We ran r2SCAN+rVV10 with independent particles and HSE06's gap on mixed-valence perovskite AuCsBr3 (remark: on HSE06's gap) and found that its theoretical maximum solar cell efficiency for a film 30 nm thick is 17.1 % and its absorption coefficient at 589 nm is 37.17 per μm.